DFT results

Crystal & Symmetry & Case & Method & Remark & Orientationally averaged effective hole mass (harmonic average) [m_e] \\
\hline
InGaSe2 & - & sheet & PBEsol+D3 & - & 3.259 \\
1T-HfS$_2$ & - & -2% axial strain in the [1$\bar{1}$00] direction & GLLB-SC & - & 0.510 \\
Cd3HgTe4 & Pm & - & PBE & doubtful: the gap is so narrow that the bands may be inverted & 0.081 \\
ordered MgS$_{0.2}$Se$_{0.8}$ & R3m & - & PBEsol & - & 0.599 \\